First-principles data

GeMgPt2 in P63/mmc, slab: large by RPBE (remark: +1.13 eV on another face) → RPBE adsorption energy of H relative to that of S 0.87 eV